amorphous indium gallium zinc oxide with an atomic ratio of In:Ga:Zn = 1:4:1, Ga atom (bonded to 5 O at 1.89 to 2.00 Å), quenched sample no. 2, free of defects
functional: r2SCAN with semicore states
remark: such values missed their lab check; a learned potential made the glass
⁷¹Ga quadrupole coupling C_Q (eQV_zz/h): 12.9 MHz

h-BN (P63/mmc), Al-for-B substitution
functional: r2SCAN+rVV10
d_NN(Al–N) at q = +1: 1.76 angstrom
Al displacement from the ideal lattice site, charge state +1: 1.08 angstrom
d_NN(Al–N) at q = 0: 1.74 angstrom
Al displacement from the ideal lattice site, charge state 0: 0.98 angstrom
d_NN(Al–N) at q = -2: 1.82 angstrom
Al displacement from the ideal lattice site, charge state -2: 0.92 angstrom

the reaction Al(CH3)F2* → Al(CH3)F* + F* on Al-terminated Al3Ta(110)
functional: harmonic transition-state theory on RPBE//rev-vdW-DF2
log10 of the rate constant of the forward reaction in s⁻¹ at 200 °C: 6.2
log10 of the rate constant of the forward reaction in s⁻¹ at 300 °C: 7.4
log10 of the rate constant of the forward reaction in s⁻¹ at 400 °C: 8.2
log10 of the reverse reaction rate per site in s⁻¹ at unit coverages and 300 °C: 12.8
log10 of the fraction of gas-phase collisions with the surface that lead to reaction at 300 °C: 0.0

gas-phase ion-pair formation e⁻ + AsH2(iPr) → AsH(iPr)⁺ (rearranged) + H⁻ + e⁻
functional: r2SCAN-D4//ωB97X-D3(BJ)
remark: not checked against measurements
thermochemical threshold E_th(0 K): 10.14 eV

amorphous InGaZnO4 (cooled at 3 K/ps), Ga atom (bonded to 4 O; 2.14 Å from the defect) at an O vacancy (charge 0; the missing O was bonded to 1 In, 1 Ga and 1 Zn; nearest metals In at 1.7 Å, Zn at 2.0 Å, Ga at 2.1 Å, Zn at 2.8 Å and Ga at 3.1 Å)
functional: HSE06 on r2SCAN geometries
remark: such values missed their lab check; a learned potential made the glass; it may ionize in a larger cell
⁷¹Ga quadrupole coupling C_Q (eQV_zz/h): -17.1 MHz

Mo3Al (Pm-3n), Cl on Al's site
functional: RPBE
remark: not checked against measurements
formation energy relative to the most stable Cl site in the extreme Mo-rich limit, where a native defect has zero formation energy: 0.00 eV
formation energy relative to the most stable Cl site in the extreme Al-rich limit, where a native defect has zero formation energy: 1.43 eV
formation energy above that of the most favorable Cl site, for chemical potentials at the middle of their allowed range: 0.17 eV

gas-phase oxidative addition of CH3CH2I to RhCl(PF3) to form Rh(C2H5)ClI(PF3)
functional: r2SCAN-D4//ωB97X-D3(BJ)
remark: the same calculation in ωB97M-V missed its lab check on transition metals' reaction enthalpies
298 K reaction enthalpy: -219.7 kJ mol⁻¹

dissociation of adsorbed CH3C(C)C(C)CH2 into adsorbed CH3C(C)C(C)CH and H on Ru(10-11)
functional: harmonic transition-state theory on rev-vdW-DF2
remark: this method missed its lab check on barriers
log10 of the rate constant of the forward reaction in s⁻¹ at 200 °C: 7.3
log10 of the rate constant of the forward reaction in s⁻¹ at 300 °C: 8.4
log10 of the rate constant of the forward reaction in s⁻¹ at 400 °C: 9.1
log10 of the reverse reaction rate per site in s⁻¹ at unit coverages and 300 °C: 7.2